Computed values

At the rev-vdW-DF2 level, Mo(C6H6)_ads on molybdenum (110) shows a shortest bond from adsorbate Mo to surface Mo of 2.39 Å, a d(C_ads–Mo_surf), shortest of 2.19 Å, a longest C-C bond length in the adsorbate of 1.48 Å, an adsorbate Mo–C bond length of 2.46 Å and an adsorbate Mo–H bond length of 2.12 Å.
According to rev-vdW-DF2, Mo(NH2)(PF3)3 adsorbed on Mo/N-terminated β-Mo2N(001) has a shortest bond from adsorbate Mo to surface Mo of 2.76 Å, a d(F_ads–Mo_surf), shortest of 2.29 Å, a d(P_ads–Mo_surf), shortest of 2.64 Å, a d(N_ads–Mo_surf), shortest of 2.12 Å, a longest Mo-P bond length in the adsorbate of 2.31 Å and a longest F-P bond length in the adsorbate of 1.79 Å.